Computed values

r2SCAN predicts that Ir2K3H9 [No. 194] has a ratio of bulk to shear moduli (K/G) of 1.92, a v_l of 2.94 km s⁻¹, a shear sound velocity of 1.63 km s⁻¹, an average acoustic velocity of 1.82 km s⁻¹, a characteristic Debye temperature Θ of 222 K and a κ_ph,min of 0.58 W/(m·K). r2SCAN predicts that Ag3IrMg4 [No. 123] (remark: metallic, and in good metals electrons carry most of the heat) has a ratio of bulk to shear moduli (K/G) of 1.96, a v_l of 4.38 km s⁻¹, a shear sound velocity of 2.42 km s⁻¹, an average acoustic velocity of 2.69 km s⁻¹, a characteristic Debye temperature Θ of 311 K and a κ_ph,min of 0.77 W/(m·K). r2SCAN predicts that AgCuLa4 [No. 123] (remark: metallic, and in good metals electrons carry most of the heat) has a ratio of bulk to shear moduli (K/G) of 1.96, a v_l of 3.14 km s⁻¹, a shear sound velocity of 1.73 km s⁻¹, an average acoustic velocity of 1.93 km s⁻¹, a characteristic Debye temperature Θ of 185 K and a κ_ph,min of 0.38 W/(m·K). r2SCAN predicts that YFeRhSi2 [I-4m2] (remark: metallic, and in good metals electrons carry most of the heat) has a ratio of bulk to shear moduli (K/G) of 1.68, a v_l of 6.13 km s⁻¹, a shear sound velocity of 3.53 km s⁻¹, an average acoustic velocity of 3.92 km s⁻¹, a characteristic Debye temperature Θ of 466 K and a κ_ph,min of 1.2 W/(m·K). r2SCAN gives Ta2Ru3Sn2 [R3m] a ratio of bulk to shear moduli (K/G) of 2.12, a v_l of 5.33 km s⁻¹, a shear sound velocity of 2.87 km s⁻¹, an average acoustic velocity of 3.20 km s⁻¹, a characteristic Debye temperature Θ of 368 K and a κ_ph,min of 0.92 W/(m·K). r2SCAN predicts that Sn3GaRh4La2 [No. 115] (remark: metallic, and in good metals electrons carry most of the heat) has a ratio of bulk to shear moduli (K/G) of 4.41, a v_l of 4.23 km s⁻¹, a shear sound velocity of 1.77 km s⁻¹, an average acoustic velocity of 2.00 km s⁻¹, a characteristic Debye temperature Θ of 215 K and a κ_ph,min of 0.56 W/(m·K). r2SCAN predicts that AlB2-type molybdenum diboride (remark: metallic, and in good metals electrons carry most of the heat) has a ratio of bulk to shear moduli (K/G) of 1.83, a v_l of 8.54 km s⁻¹, a shear sound velocity of 4.80 km s⁻¹, an average acoustic velocity of 5.34 km s⁻¹, a characteristic Debye temperature Θ of 772 K and a κ_ph,min of 2.4 W/(m·K). When MoB2 (phase not stated) is measured, the Debye temperature is 534 K (calorimetric, low-temperature heat capacity). r2SCAN predicts that V6InGa [Pm-3] (remark: metallic, and in good metals electrons carry most of the heat) has a ratio of bulk to shear moduli (K/G) of 1.99, a v_l of 5.47 km s⁻¹, a shear sound velocity of 3.00 km s⁻¹, an average acoustic velocity of 3.34 km s⁻¹, a characteristic Debye temperature Θ of 404 K and a κ_ph,min of 1.0 W/(m·K). r2SCAN gives TiMnRh4Zn2 [P4/mmm] (remark: metallic, and in good metals electrons carry most of the heat) a ratio of bulk to shear moduli (K/G) of 2.37, a v_l of 5.62 km s⁻¹, a shear sound velocity of 2.92 km s⁻¹, an average acoustic velocity of 3.27 km s⁻¹, a characteristic Debye temperature Θ of 407 K and a κ_ph,min of 1.1 W/(m·K). r2SCAN predicts that Pt3V2S8 [Pbam] has a ratio of bulk to shear moduli (K/G) of 1.60, a v_l of 3.36 km s⁻¹, a shear sound velocity of 1.96 km s⁻¹, an average acoustic velocity of 2.18 km s⁻¹, a characteristic Debye temperature Θ of 242 K and a κ_ph,min of 0.56 W/(m·K). r2SCAN+rVV10 gives bismuth oxide iodate (BiO(IO3)) [No. 29] a ratio of bulk to shear moduli (K/G) of 1.79, a v_l of 3.96 km s⁻¹, a shear sound velocity of 2.24 km s⁻¹, an average acoustic velocity of 2.49 km s⁻¹, a characteristic Debye temperature Θ of 302 K and a κ_ph,min of 0.78 W/(m·K). r2SCAN predicts that ScAuBa2O6 [No. 225] has a ratio of bulk to shear moduli (K/G) of 1.69, a v_l of 6.04 km s⁻¹, a shear sound velocity of 3.47 km s⁻¹, an average acoustic velocity of 3.86 km s⁻¹, a characteristic Debye temperature Θ of 480 K and a κ_ph,min of 1.3 W/(m·K). r2SCAN predicts that ZnW4Ta5 [No. 123] (remark: metallic, and in good metals electrons carry most of the heat) has a ratio of bulk to shear moduli (K/G) of 3.22, a v_l of 4.41 km s⁻¹, a shear sound velocity of 2.07 km s⁻¹, an average acoustic velocity of 2.32 km s⁻¹, a characteristic Debye temperature Θ of 271 K and a κ_ph,min of 0.73 W/(m·K). r2SCAN+rVV10 predicts that Bi2La6Sb3Te [No. 12] (remark: metallic, and in good metals electrons carry most of the heat) has a ratio of bulk to shear moduli (K/G) of 1.75, a v_l of 3.82 km s⁻¹, a shear sound velocity of 2.18 km s⁻¹, an average acoustic velocity of 2.42 km s⁻¹, a characteristic Debye temperature Θ of 220 K and a κ_ph,min of 0.42 W/(m·K). r2SCAN predicts that Ga2Au2La [No. 129] (remark: metallic, and in good metals electrons carry most of the heat) has a ratio of bulk to shear moduli (K/G) of 2.99, a v_l of 3.70 km s⁻¹, a shear sound velocity of 1.78 km s⁻¹, an average acoustic velocity of 2.00 km s⁻¹, a characteristic Debye temperature Θ of 217 K and a κ_ph,min of 0.53 W/(m·K). r2SCAN+rVV10 gives Cs2ZrSe3 [Cmcm] a ratio of bulk to shear moduli (K/G) of 2.41, a v_l of 2.84 km s⁻¹, a shear sound velocity of 1.47 km s⁻¹, an average acoustic velocity of 1.64 km s⁻¹, a characteristic Debye temperature Θ of 147 K and a κ_ph,min of 0.29 W/(m·K).